DFT results

Task: estimate the SevenNet-l3i5 (machine-learned potential) result for CrWNb4 in P4/mmm.
Answer: incompressibility 197 GPa

Task: estimate the GGA-PBEsol result for ZnBeGeSiAs4 in I-4.
Answer: lowest zone-center optical phonon frequency (negative if imaginary) 89.09 cm⁻¹